Calculations on Mg2Ga2Se3Te2 [P-3m1] with rev-vdW-DF2 yield a harmonic mean of the directional hole effective masses of 0.346 m₀, a Hill shear modulus of 19.87 GPa, a VRH Young's modulus of 49.89 GPa, an elastic tensor component C11 of 77.79 GPa and an elastic tensor component C12 of 28.31 GPa.
Calculations on Mg2Cd2STe3 [Pmm2] with r²SCAN-L yield a harmonic mean of the directional hole effective masses of 0.626 m₀.
With HSE06, we obtain for InGa2AlSb2As2 [Amm2] a harmonic mean of the directional hole effective masses of 0.127 m₀ and an E_mix (ref. InGa2AlSb4 and InGa2AlAs4, both Amm2) of 33.35 meV per atom.
Calculations on Zn2Be2STe3 [Pmm2] with mBJ yield a harmonic mean of the directional hole effective masses of 0.397 m₀.
Calculations on AlIrHfCa [F-43m] with OFR2 (remark: doubtful) yield a harmonic mean of the directional hole effective masses of 0.687 m₀.
With vdW-DF3-opt2, we obtain for K2Pt3Se4 [Fmmm] (remark: doubtful: it relaxed to a cell whose proportions differ from the given one's by over 8%) a harmonic mean of the directional hole effective masses of 0.390 m₀.
With BLYP, we obtain for Sr9PN5 [Cm] (remark: doubtful) a harmonic mean of the directional hole effective masses of 1.245 m₀.
Calculations on Ba2Sc2Ag2Te5Se [Amm2] with r²SCAN+D3(BJ)-ATM yield a harmonic mean of the directional hole effective masses of 0.334 m₀ and an E_mix (ref. BaScAgSe3 and BaScAgTe3, both Cmcm) of -0.818 meV per atom.